Calculated properties

formula; symmetry; system; theory; remark; result
cubic Y2O3; -; Hf_{Y}-O_{i}, charge +1, C1 symmetry; DFT (r2SCAN); -; "oxygen–oxygen bond distance in the defect centre 1.480 Å; total spin magnetic moment 0 μB"
low-cristobalite SiO2(101) carrying 4.9 single (Q³) SiOH groups per 100 Å²; -; reaction O-H* + ZrCp(NMe2)3 → O-Zr(NMe2)3* + CpH (first ligand exchange), 1.63 nm² cell; r2SCAN+rVV10; "not checked against measurements; other bonds change too"; "reaction energy from separated reactants to separated products -2.02 eV; reaction energy ΔEr before product desorption, referenced to the separated reactants -1.51 eV"
amorphous In-Ga oxide (In:Ga = 3:1); -; "O atom (bonded to 2 In and 2 Ga; 3.92 Å from the defect) at an O vacancy holding two H (charge +2; as one H on metal and a hydroxyl; the missing O was bonded to 3 In and 1 Ga; nearest metals Ga at 2.0 Å, In at 2.1 Å, In at 2.2 Å, In at 2.4 Å and In at 3.6 Å)"; DFT (r2SCAN); "not checked against measurements; a learned potential made the glass; without the cell's charged background, about 0.2 eV higher per unit of positive charge; with the core hole its sign may differ"; "O 1s binding energy shift in the initial-state approximation, relative to the O mean in the pristine film -0.25 eV; defect-induced initial-state shift in the O 1s binding energy of the same atom 0.13 eV"
HfB2; P6/mmm; F bound to the Hf vacancy; DFT (r2SCAN); not checked against measurements; "log₁₀(N_vac/N_host) for a trapped F fraction of 0.5 at T = 100 °C -42.6; log₁₀(N_vac/N_host) for a trapped F fraction of 0.5 at T = 400 °C -24.3; log₁₀(N_vac/N_host) for a trapped F fraction of 0.5 at T = 800 °C -15.8"
Si(100)(2×1)-H, one H atop each dimer atom; -; etch step (*Si)2(*SiH)SiF + F(g) → (*Si)(*SiH)SiF2 + *Si• (F• breaking the Si-Si back bond), 1.18 nm² cell; r2SCAN+rVV10; -; length of the newly formed Si-F bond in the product 1.60 Å
Ir(CH2CH)_ads → Ir_ads + CH2CH_ads on iridium (100); -; -; harmonic transition-state theory on RPBE//rev-vdW-DF2; -; "200 °C forward rate constant, log10(k/s⁻¹) 6.4; 300 °C forward rate constant, log10(k/s⁻¹) 7.5; 400 °C forward rate constant, log10(k/s⁻¹) 8.3; log10 of the backward rate constant in site⁻¹ s⁻¹ at 300 °C and unit coverages 6.7"
freestanding Hf0.5Zr0.5O2 membrane with (011) faces and 8 cation layers, derived from the polar oIII polymorph (Pca2_1); -; polar axis c, Hf and Zr in alternate planes, with 1 × (Cl⁻ added on the positive face and H⁺ added on the negative face) per 37 Å² cell; HSE06 on r2SCAN+rVV10 geometries; "not checked against measurements; the bare film is only metastable"; adsorption energy ΔE_ads of HCl on the bare slab, normalized per pair of surface charges added (negative if stabilizing) -2.992 eV
CdSe; P63mc; wurtzite structure, in tension along [10-10], other stresses relaxed; DFT (r2SCAN); -; "smallest cadmium–selenium separation at maximum stress between atoms that were neighbours at zero strain 2.65 Å; max. Cd-Se interatomic distance at max. stress (zero-strain neighbor list) 2.94 Å"
wurtzite GaN; P63mc; P on N's site next to interstitial N, charge 0, spin 1/2, about Cs symmetry, nucleus: Ga with 4 N at 1.91 to 1.96 Å, 4.7 Å from the atom with the most spin, mean of 2 alike; DD-PBE0 on HSE06 geometries; the isotropic part lacks core polarization; "A_iso(⁶⁹Ga) 25.4 MHz; anisotropic part (A∥ − a_iso)/2 of the ⁶⁹Ga hyperfine interaction 2.23 MHz"
Hf substituted at the W position in non-crystalline W50Si20N30; -; mean over sites; RPBE on r2SCAN geometries; "not checked against measurements; a learned potential made the glass; some hops end in hardly any well; sites were chosen for an easy hop of the host's atom"; ΔE‡ for the hop into a neighboring W vacancy 0.79 eV
adsorbed Al(CH3)2 splitting into adsorbed Al(CH3) and CH3 on the η2-CuAl(001) slab (Al/Cu-terminated, axes b < c < a); -; -; optB88-vdW//rev-vdW-DF2; this method puts whole depositions too far uphill; reaction energy with each species adsorbed separately -0.29 eV
polar orthorhombic HfO2; Pca21; Ti_{Hf}-V_{O}, charge -1, spin 1/2, on the O site with 4 Hf at a mean 2.18 Å, about C1 symmetry, nucleus: O with 1 Ti at 2.09 Å and 3 Hf at 2.15 to 2.27 Å, 2.09 Å from the atom with the most spin; DD-PBE0 on HSE06 geometries; the electron may be partly the host's own; "isotropic hyperfine interaction with the oxygen-17 nucleus 2.82 MHz; ¹⁷O anisotropic HFCC A_aniso (A∥ = A_iso + 2A_aniso) -1.63 MHz; spin density integrated over the atom's Voronoi cell 0.012 electrons"
anatase TiO2/HfO2 (001) superlattice; -; 5 and 1 cation planes in turn, stress-free, space group C2; DFT-PBEsol; "not checked against measurements; its symmetry isn't settled"; calculated band gap 2.08 eV
the gas-phase abstraction Ta(CH3O)5 + F → Ta(CH3O)4(HCHO) + HF; -; -; ωB97X-D3(BJ); -; "d(C-H) for the reacting bond of reactant 1 1.10 Å; Mayer bond order of the reacting C-H bond in the first reactant 0.96; Hirshfeld atomic charge on tantalum in reactant 1 0.87 e; Hirshfeld charge q(C) at the first reactant's reaction site -0.03 e"
reaction Ru(Me-amd)2(CO)2* → Ru(Me-amd)(CO)2* + Me-amd* on Ru(0001) precovered with 12.6 Si per nm²; -; 1.59 nm² cell, Me-amd: N,N'-dimethylacetamidinate; harmonic transition-state theory on rev-vdW-DF2; "this method missed its lab check on clean surfaces' barriers; the layer has a lower arrangement that the search missed; the surface itself rearranges; the search may have missed a lower arrangement of the layer; the path may rise further; only an estimate, as no saddle converged; may be too fast, as any rise to the separated fragments isn't counted"; log10 of the reactive sticking coefficient at 300 °C -0.1
the reaction CH3OH* → CH2OH* + H* on Mo(110) precovered with 12.5 CO per nm²; -; 1.12 nm² cell; RPBE//rev-vdW-DF2; -; "reverse activation barrier from the separately adsorbed products 0.61 eV; TS energy vs. gas-phase reactant 2.54 eV; ΔETS relative to the clean surface (gas-phase reference for both) 1.90 eV"
GaAs; -; Sn_{Ga}-V_{Ga}, net spin 1 μB at charge -1 and 0 μB at charge -2; HISS; such values missed their lab check; "lattice relaxation energy in charge state -1, starting from the relaxed structure of charge state -2 0.23 eV; Huang–Rhys factor in charge state -1, starting from the geometry of charge state -2 18; effective vibrational quantum ħΩ at charge -1 along the generalized coordinate Q between charge states -1 and -2 12 meV; lattice relaxation energy in charge state -2, starting from the relaxed structure of charge state -1 0.35 eV; Huang–Rhys factor in charge state -2, starting from the geometry of charge state -1 24; effective vibrational quantum ħΩ at charge -2 along the generalized coordinate Q between charge states -1 and -2 14 meV"
gas-phase reaction GaH2(SiH3) → GaH + SiH4; -; -; transition-state theory on PBE0-D3(BJ); not checked against measurements; "base-10 logarithm of the high-pressure limiting rate constant (in s⁻¹) at 300 °C -0.8; base-10 logarithm of the high-pressure limiting rate constant (in s⁻¹) at 400 °C 1.2"
a-GaZnO (Ga:Zn = 5:1); -; O atom (neighbours Ga at 1.87 Å (which has 5 O), Ga at 1.93 Å (5 O), Ga at 1.95 Å (5 O)), defect-free, quenched sample 3, 1 eV broadening, energy scale calibrated to ZnO's measured peak; LAK with a full core hole on r2SCAN geometries; "such values missed their lab check; a learned potential made the glass"; "O K-edge XANES onset energy at σ = 0.25 Mb 532.57 eV; O K-edge XAS intensity-weighted average energy (IWAE, 528–548 eV) 539.02 eV; location of the 1st of 2 maxima in the O K-edge absorption cross-section 534.2 eV; position of the 2nd of 2 oxygen K-edge absorption peaks 539.5 eV"
the aqueous cleavage of the In-O bond of InF2(H2O)-OIn(OH)2(H2O) (a cluster model of In2O3) by acid hydrolysis with H3O⁺; -; 3 further explicit waters, etchant at 1 mol/L, hydrolysis; r2SCAN-D4/SMD//B3LYP-D4; "this method missed its lab check; includes the metal's uptake of water; the metal may hold too few waters; forms with a further bridge, which can be much lower, were left out"; "activation free energy ΔG‡ for breaking the In-O bond at 25 °C (referenced to infinitely separated reactants) -65.4 kJ mol⁻¹; G(product complex) − G(separated reactants) at 25 °C -85.7 kJ mol⁻¹"
amorphous Al2O3 on amorphous InGaZn4O7; -; "O atom (bonded to 2 Zn at 1.89 to 1.96 Å and 1 In at 2.01 Å; 4.7 Å from the defect's centre; 6.3 Å into the amorphous InGaZn4O7 from the interface) at N on O's site with added H (charge 0; 6.8 Å into the amorphous InGaZn4O7 from the interface) in a stack"; PBEsol ΔSCF on HSE06 geometries; "atoms' shifts narrowly missed their lab check; one small model of the interface; includes a wider rearrangement of the stack"; "O 1s core-level shift relative to the same atom in the defect-free structure -0.16 eV; O 1s initial-state shift referenced to the same atom without the defect -0.28 eV; core-hole screening contribution to the O 1s shift with respect to the same atom in the absence of the defect 0.12 eV"
cluster of 2 Mg atoms on the bare NiAl(110) surface; -; lowest form found, unreacted with the surface; RPBE; the same calculation in r2SCAN+rVV10 missed its lab check; "island binding energy per atom with respect to well-separated adatoms (> 0 if bound) 0.01 eV; single-atom removal energy, referenced to an isolated adatom on the surface 0.02 eV; E_form per atom (vs. bulk metal) -0.03 eV; Eb = (E_slab + n E_atom − E_cluster/slab)/n 1.37 eV"
interstitial H near the interface of amorphous Al2O3 on ZnO(11-20); -; 1.8 Å into the amorphous Al2O3 from interface 1, bonded to 1 O at charge +1, bonded to 1 Al at charge -1; hybrid DFT (HSE06); "one site in one model; shallow levels aren't counted"; equilibrium defect charge state across the full band gap of ZnO 1 e
H-terminated Ge(111) (one H per top Ge atom) with 7.2 H per nm² replaced by Cl; -; removal of one surface atom as GeCl4(g), 1.25 nm² cell; r2SCAN+rVV10; "not checked against measurements; an upper bound"; ΔE_removal at the most favorable site found, with any ligands drawn from the surface 5.15 eV
5-layer WS2 (AbA/CaC/BcB/AbA/BaB stacking); -; sites lettered from the bottom, anions in capitals; optB86b-vdW; "not checked against measurements; this method probably binds layers somewhat too strongly"; interlayer E_bind (per interface) 25.18 meV/Å²
SiH3SiH2* on Si-terminated IrSi(011) (b < a < c) at a preadsorbed Si coverage of 7.6 nm⁻²; -; 1.57 nm² cell; optB88-vdW//rev-vdW-DF2; the same calculation in rev-vdW-DF2 missed its lab check on clean surfaces; formation energy (reference species: SiH4(g), H2(g)) -0.88 eV
(01-12) GaF3 with one additional GaF3 unit; -; reaction Ga* + 3 F* + PMe3(g) → GaF3(PMe3)(g) at the added Ga atom (originally bonded to 6 F), 2.01 nm² cell; RPBE//r2SCAN+rVV10; not checked against measurements; energy of the overall reaction per atom removed -0.44 eV
NH2- and NH-covered beta-phase Si3N4(0001) (6.0 and 6.0 per nm², respectively); -; "C atom (in C4H12N2Si; bonded to 3 H and N; one of 3 alike) of the adsorbed product of the step N-SiH(NMe2)2* + H → N-SiH(NMe2)(NMeCH2)* + H2 (earlier: SiH(NMe2)3 binds at N-H and loses NMe2 as HNMe2), coverage 0.67 per nm²"; HSE06 ΔSCF on r2SCAN+rVV10 geometries; "its lab check passed, but had no case like this; the product may have lower forms"; C 1s core ionization energy (relative to the vacuum level of the surface with no adsorbate, calibrated using one experimental peak) 290.13 eV
(110) face of zinc-blende ZnS covered with one H2S per outermost zinc atom, with one in three molecules dissociated into SH and H; -; "band of the Zn-S stretch of SH bonded to Hf and Zn (mixed with the antisymmetric Hf-Cl stretch of Cl bonded to Hf; 2 modes per cell) at the reacting site after the step S-H* + HfCl4 → S-HfCl3* + HCl, 1.2 nm² cell"; r2SCAN+rVV10; the product may have lower forms; "d_avg of the bonds involved in the stretching mode 2.313 Å; bond-projected interatomic force constant in Cartesian coordinates 4.9 eV/Å²; band composition (share of the assigned motion) 53 %"
interstitial H in amorphous In-Mg oxide (In:Mg = 5:1); -; 145-atom sample no. 2; r2SCAN + transition-state theory; "a learned potential made the glass; the activation energy is too high, to judge by measurements on In-Ga-Zn oxides"; "Arrhenius activation energy of the defect diffusivity (q = +1, 100–400 °C) 1.48 eV; log10 of the Arrhenius prefactor of the diffusivity in cm²/s for charge +1 between 100 and 400 °C -0.9"
reaction AlH(CH3)2* → Al(CH3)2* + H* on Al-terminated RuAl(100) precovered with 1.9 dmbd per nm²; -; 1.61 nm² cell, dmbd: 2,3-dimethylbutadiene; r2SCAN+rVV10//rev-vdW-DF2; "the same calculation in rev-vdW-DF2 missed its lab check on clean surfaces' barriers; the program warned about an electronic state"; reverse activation barrier from the separately adsorbed products 1.17 eV
bare β-Ga2O3(010); -; ordered monolayer of the thiol C8H18S (R-SH → RS* + H*, R = octyl, H* on a surface anion), 1.46 molecules per nm², 1 per cell; r2SCAN+rVV10 on rev-vdW-DF2 geometries; "not checked against measurements; the uncoated surface has a lower, rebuilt form"; per-molecule reaction energy ΔEr (from the uncoated surface and gaseous reactant, ΔEr < 0 favorable) -3.73 eV